Task: estimate the r²SCAN ΔSCF on r²SCAN+rVV10 geometries result for a surface Pt atom (bonded to 9 Pt, and to Hf of the adsorbate; 0.1 Å above the adsorbate-free surface's top heavy atom; one of 2 alike) beside the adsorbed product of the step Hf(NMe2)4 → Hf(NMe2)3* + NMe2* on bare Pt(111) (coverage 0.94 per nm²) (remark: its lab check passed, but had no case like this; the program warned about the relaxation's electronic state; the product may have lower forms).
Answer: core-level Pt 4f7/2 binding energy (from the Fermi level, calibrated to one measured line) 70.99 eV, core-level Pt 4f7/2 binding-energy shift (relative to the substrate's own line) -0.07 eV, initial-state part of the Pt 4f7/2 shift (relative to the substrate's own line) -0.32 eV and final-state (screening) part of the Pt 4f7/2 shift (relative to the substrate's own line) 0.25 eV